magnesium tetraborate (#178), gap: HSE06, wavelength: 150, thickness: 500
functional: r2SCAN+rVV10 with independent particles and HSE06's gap, at long wavelengths
independent-particle refractive index in the long-wavelength limit: 1.66
static birefringence Δn (IPA): 0.007